Q: What does DFT-r2SCAN give for a Hf dopant on a Ti site (HfTi) in TiMoCu intermetallic (space group P4/nmm) (1-in-8 replacement)?
A: The D(E) averaged from about 0.4 eV below to about 0.4 eV above EF is 0.519 states/eV per atom.

Task: estimate the HSEsol result for a (110) slab of Ni₄Si (nickel silicide) (space group I4/m) (slab thickness = 7.7 Å).
Answer: WF 4.4 eV

Q: What does SCAN+rVV10 give for the (11-20) surface of LaPd2Ga (space group R-3m) (13.1 Å film)?
A: The WF is 3.8 eV.

Q: What does DFT-r2SCAN give for B substituting for C in Nb3Mo3CN5 (space group P3m1) (1 in 4)?
A: The D(E) averaged from about 0.4 eV below to about 0.4 eV above EF is 0.437 states/eV per atom.